{"compound": "amorphous InGaZnO4 of low density (4.75 g/cm³)", "system": "In atom (neighbours O at 2.05, 2.06, 2.07, 2.12 and 2.56 Å; nearest metal Ga at 3.07 Å; 2.69 Å from the defect) at interstitial H (charge 0; as H on metal; nearest metals Zn at 1.8 Å, Zn at 1.8 Å, In at 2.7 Å, Ga at 2.9 Å and In at 3.1 Å)", "method": "DFT-r2SCAN", "remark": "a learned potential made the glass; the structure isn't a minimum in HSE06; this method's Ga and In couplings were 30 to 70% too small in two measured radicals; the isotropic part lacks core polarization; this form is never the stable one in HSE06", "¹¹⁵In hyperfine tensor average (A_xx + A_yy + A_zz)/3 [MHz]": -45.8, "¹¹⁵In hyperfine interaction along the principal axis of weakest coupling [MHz]": -44.6, "principal hyperfine parameter A_ii of ¹¹⁵In (second largest in magnitude) [MHz]": -45.1, "largest-magnitude principal value of the ¹¹⁵In hyperfine tensor [MHz]": -47.9}